First-principles data

* RbTmP4O12 in P2_1/c, #14, vacant Tm site: r2SCAN with HSE06 band edges (remark: further charges may be stable) N_unpaired (excluding 4f, q = -1) 0.00, N_unpaired (excluding 4f, q = -2) 1, N_unpaired (excluding 4f, q = -3) 0.00
* Ba3SrZn2W2O12 in R3m, #160, Ho atom occupying a Sr lattice site: r2SCAN with HSE06 band edges (remark: further charges may be stable) N_unpaired (excluding 4f, q = +1) 0.00, N_unpaired (excluding 4f, q = 0) 1
* Cs3Pr2PmS6 in C2/m, #12, Zr atom occupying a Pr lattice site: r2SCAN+rVV10 with HSE06 band edges (remark: further charges may be stable) N_unpaired (excluding 4f, q = +1) 0.00, N_unpaired (excluding 4f, q = 0) 1
* DyMoO4Cl in C2/m, Dy vacancy: r2SCAN with HSE06 band edges N_unpaired (excluding 4f, q = +1) 0.00, N_unpaired (excluding 4f, q = -1) 0.00, N_unpaired (excluding 4f, q = -2) 1, N_unpaired (excluding 4f, q = -3) 0.00